Calculations on an O atom (neighbours Ga at 1.83 Å (which has 4 O), In at 2.09 Å (5 O), In at 2.19 Å (5 O)) in a-InGaZnO4 (low density, 5.53 g/cc) (defect-free quenched configuration #5, spectral broadening 1 eV, measured ZnO peak used as the energy calibration standard) with r2SCAN with half a core hole (remark: not checked against measurements; a learned potential made the glass) yield a peak cross-section of the O K-edge absorption (1st of 3 peaks) of 0.81 Mb, a peak cross-section of the O K-edge absorption (2nd of 3 peaks) of 1.17 Mb and a peak cross-section of the O K-edge absorption (3rd of 3 peaks) of 0.42 Mb.